DFT results

Task: estimate the r²SCAN-D4/SMD//B3LYP-D4 result for the Si(NHSiH3)F2-NHSiH3 + H2O reaction in aqueous solution (Si–N cleavage, silicon nitride cluster model) (3 further explicit waters, in pure water, associative path) (remark: this method missed its lab check).
Answer: Gibbs energy ΔG of the post-reactive complex relative to the reactants at infinite separation (25 °C) -31.1 kJ mol⁻¹

Task: estimate the HSE06 ΔSCF on r²SCAN+rVV10 geometries result for a Ta atom (in C10H29N4Ta; bonded to 4 N, and to O of the surface) of reacted Ta(NtBu)(NMe2)3 (turned into C10H29N4Ta (with H2 from the slab, on O)) on hydroxylated α-cristobalite SiO2(101) (single silanols, 4.9 OH/nm²) (coverage 0.61 per nm²) (remark: not checked against measurements; other products may be lower; less sure for a transition metal in a compound).
Answer: core-level Ta 4f7/2 binding-energy shift (relative to Ta bonded to 4 N in gaseous Ta(NtBu)(NMe2)3) 1.53 eV

Task: estimate the r²SCAN result for a rhenium dopant on a silicon site (ReSi) in 4H-carborundum (on the quasi-cubic site of Si, net spin 1 μB at charge +2 and 2 μB at charge +1) (remark: one charge would lose its carrier to a band; such energies were too low in their lab check).
Answer: Eem for electron capture at q = +2 (vertical, if radiative) 2.35 eV and vertical optical transition energy for hole ionization at q = +2 0.25 eV

Q: What does PBEsol on r²SCAN geometries give for Mo on W's site in WN (Pm-3m) (rich limits set by the pure elements or spontaneous vacancies, ignoring other compounds) (remark: not checked against measurements)?
A: The dissolution energy of Mo from bulk Mo (W-rich) is -0.04 eV and the dissolution energy of Mo from bulk Mo (N-rich) is -1.13 eV.

Task: estimate the scalar-relativistic r²SCAN result for an isolated pair of neutral Fe and Xe atoms (lowest electronic state found, spin-unrestricted).
Answer: net unpaired electron count at an internuclear distance of 1.3 Å 2, net unpaired electron count at an internuclear distance of 1.4 Å 2, net unpaired electron count at an internuclear distance of 1.5 Å 2, net unpaired electron count at an internuclear distance of 1.6 Å 2, net unpaired electron count at an internuclear distance of 1.8 Å 2 and net unpaired electron count at an internuclear distance of 2 Å 4

Task: estimate the r²SCAN with semicore states result for an O atom (bonded to 2 In and 1 Ga at 1.94 to 2.14 Å) in amorphous ternary oxide containing indium and gallium in a mole ratio of 2 to 1 (defect-free, quenched sample 1) (remark: such values missed their lab check; a learned potential made the glass).
Answer: ¹⁷O C_Q 4.09 MHz

Q: What does r²SCAN + Landauer transport give for the CsCl-type NiAl(110) / 11 atomic planes of Ta-terminated rock-salt TaN(111) / CsCl-type NiAl(110) junction (listed from the bottom up, matched at 8:11:8 surface cells, strained by up to 2.4%, each crystal's close-packed rows turned from the last one's by 8° then 8°) (remark: this method missed its lab check on sharp joins of pure metals; an idealized interface; a layer is distorted or partly rebuilt; a lower structure may exist)?
A: The resistance-area product is 3.10 fΩ m², the average probability of electron reflection is 76.1 % and the Landauer G/A is 0.2453 ×10¹⁵ S/m².

Task: estimate the ωB97X-D3(BJ) result for gaseous HfCl3(NMe2) (name: trichloro(dimethylamido)hafnium).
Answer: maximum Cl–Hf–N valence angle 108 degrees

Q: What does scalar-relativistic r²SCAN give for a pair of neutral Zn and Re atoms in vacuum (lowest electronic state found, classical scattering by the repulsive part of the potential, Re striking Zn at rest, by laboratory energy) (remark: not checked against measurements)?
A: The nuclear contribution to the stopping cross section at 385 eV is 652 eV Å², the nuclear contribution to the stopping cross section at 1154 eV is 1250 eV Å², the nuclear contribution to the stopping cross section at 3848 eV is 2400 eV Å² and the nuclear contribution to the stopping cross section at 11544 eV is 4070 eV Å².

Task: estimate the PBE0-D3(BJ)/SMD//B3LYP-D4 result for the aqueous cleavage of the Si-N bond of Si(OH)3-NHSiH3 (a cluster model of silicon nitride) by water (helped by H2PO4⁻) (3 further explicit waters, etchant at 1 mol/L, associative path) (remark: this method missed its lab check; ωB97M-V's Si-N barriers are far below those from measured etch rates).
Answer: Gibbs energy of activation at 25 °C taken as the largest increase from the reactants or any preceding minimum 53.1 kJ mol⁻¹ and log10 of the per-bond transition state theory rate in s⁻¹ at 25 °C in 1 M etchant 3.5

Task: estimate the HSE06 on r²SCAN+rVV10 geometries result for a free-standing (001) film of 4 cation layers cut from polar orthorhombic (Pca21) ZrO2 (polar axis c, with 1 × (OH⁻ added on the positive face and H⁺ added on the negative face) per 27 Å² cell) (remark: not checked against measurements; sensitive to the arrangement of H).
Answer: vacuum-level shift on going from the negatively to the positively polarised face -0.06 eV

Q: What does r²SCAN+rVV10 give for the band of the antisymmetric C-H stretch of CH3 bonded to O (6 modes per cell) at the reacting site after the step O-H* + Hf(OMe)4 → O-Hf(OMe)3* + MeOH on hydroxylated m-HfO2(-111) (2.3 terminal OH and 2.3 μ-OH per nm²) (1.3 nm² cell) (remark: such values missed their lab check in r2SCAN+rVV10; the product may have lower forms)?
A: The harmonic wave number of the lowest-energy mode in the band is 3033 1/cm, the ν̃_harm of the band's highest-wavenumber component is 3093 1/cm and the harmonic wavenumber for polarization perpendicular to the surface is 3079 1/cm.